First-principles data

compound, symmetry, system, functional, remark, result
La2Pd4AgSb3, C222, "Bi dopant on a Sb site (5-fold site), 1 in 9", r2SCAN+SOC, -, density of states within about 0.4 eV of the Fermi energy 0.390 states/eV per atom
HfTaC2, R-3m, -, PBEsol, -, density of states within about 0.4 eV of the Fermi energy 0.268 states/eV per atom
Cu4ZnAl, C2/m, "Cd substituting for Zn, 1 in 6", HSE06, doubtful, density of states within about 0.4 eV of the Fermi energy 0.215 states/eV per atom
Ca2Pt3PdZn4, C222, -, r2SCAN, -, density of states within about 0.4 eV of the Fermi energy 0.282 states/eV per atom
Ir5In3, Cmmm, -, HSE06, -, density of states within about 0.4 eV of the Fermi energy 0.507 states/eV per atom
Co2AgCu, I4/mmm, "Au dopant on a Cu site, 1 in 9", BEEF-vdW, -, density of states within about 0.4 eV of the Fermi energy 1.084 states/eV per atom; spin polarization near the Fermi level -74.40 %; net magnetic moment of the simulation cell (spin only) 30.27 μ_B; max. atomic spin moment ms 1.718 μ_B
Mg5Zn4, I4/mmm, "Ga dopant on a Zn site, 1 in 12", LDA, -, density of states within about 0.4 eV of the Fermi energy 0.347 states/eV per atom
Sc6Ag5Bi, Immm, -, OFR2, -, density of states within about 0.4 eV of the Fermi energy 0.935 states/eV per atom
B5N4As, Imm2, "Zn substituting for B (next to 3 N), 1 in 25", r2SCAN, doubtful: the cell isn't fully relaxed, density of states within about 0.4 eV of the Fermi energy 0.034 states/eV per atom
Sr2Pd4CuSn3, P-4m2, -, HSEsol, -, density of states within about 0.4 eV of the Fermi energy 0.418 states/eV per atom
NiCu2Zn3, P-3m1, -, BEEF-vdW, -, density of states within about 0.4 eV of the Fermi energy 0.357 states/eV per atom
Ta3WC3, R3m, "neutral O in an interstitial position, 28-atom cell", AM05, -, density of states within about 0.4 eV of the Fermi energy 0.375 states/eV per atom